Q: What does DFT-LDA give for the (100) surface of AuInAsCl in Pmn21 (8.1 Å film)?
A: The E_vac − E_VBM is 5.8 eV.

Task: estimate the DFT (PBEsol) result for the (0001) corundum-type Ga₂O₃ surface (11.2 Å slab).
Answer: E_vac − E_VBM 6.9 eV

Task: estimate the PBE+D3(BJ) result for an atomically thin sheet of ordered WS₀.₅Se₁.₅ in C2/m, no. 12 (1 ML) (remark: doubtful).
Answer: E_vac − E_VBM 5.0 eV

Q: What does HSE06@PBE give for the (010) Ga1 In2 N4 Y1 surface in Cm, no. 8 (5.4 Å slab)?
A: The E_vac − E_VBM is 5.2 eV.